We ran r2SCAN on Ca2Cu6Ge5 in I4/mmm, No. 139 and found that its interband ε_2 at 3 eV is 9.7 and its interband ε_2 at 5 eV is 7.6.